[PBE+U] AlFeLa2O6 in #123 (remark: doubtful): largest local spin magnetic moment μ_spin = 4.172 μB
[CHGNet 0.3.0 (machine-learned potential)] AlBNAs in #160, -2.25% biaxial strain in (0001), no Poisson relaxation: lowest q = 0 optical phonon frequency ν_opt (minus sign if imaginary) = 115.2 cm-1
[PBE] wurtzite copper hydride, biaxially strained by -2% in the (10-10) plane: calculated direct gap Eg,dir = 1.449 eV
[PBE] vanadium pentoxide in #139: density of states within about 0.2 eV of the Fermi energy = 0.303 states/eV per atom
[LDA] Al2GaInN4 in #39 (remark: doubtful: it includes the strain energy of another functional's geometry): formation energy per atom = -1.09 eV per atom
[PBE] Mg5ZnO6 in P2/m, +1.5% shear strain between [001] and [100]: lowest q = 0 optical phonon frequency ν_opt (minus sign if imaginary) = 141.6 cm-1, mean high-frequency relative permittivity = 3.454, static refractive index n(0) averaged over directions = 1.859
[PET-OMAD-S (machine-learned potential)] niobium phosphide in #109: average volume per atom = 15.6 Å3/atom
[r2SCAN] AgCo in #166, NSP calculation (remark: doubtful: it includes the strain energy of another functional's geometry): total energy with respect to the ferromagnetically initialised solution = 774.9 meV per Co atom
[PBEsol] Fe2SeTe, free-standing 2D crystal (remark: doubtful): density of states within about 0.2 eV of the Fermi energy = 0.486 states/eV per atom, spin polarization around the Fermi energy = -30.76 %
[PBE] Pb8S2Se3Te3 in #25, +1% axial strain in the [001] direction: average volume per atom = 32.2 Å3/atom
[LDA] InSbSe2Te in #160: bulk modulus = 43 GPa
[PBE] Al2BiLaO6 in #155, biaxially strained by -1.5% in the (0001) plane: cell parameter a = 5.331 angstrom, unit cell dimension c = 13.24 angstrom, density = 7.609 g cm⁻³, average nearest-neighbor distance ⟨dNN⟩ = 2.011 angstrom, smallest first-neighbour distance of aluminum = 1.905 angstrom, maximum first-shell bond length around aluminum = 1.914 angstrom
[PET-OMat-S (machine-learned potential)] CuSiC in #216: average volume per atom = 12.1 Å3/atom
[r2SCAN] Heusler GaPd2Li (remark: without LO-TO splitting): ω_max(Γ) = 411 cm-1
[PBE] monoclinic HfO2 in P21/c: harmonic mean of the directional hole effective masses = 2.481 m_e
[MACE-MPA-0 (machine-learned potential)] Cr2VZr4N7 in #12: average volume per atom = 10.9 Å3/atom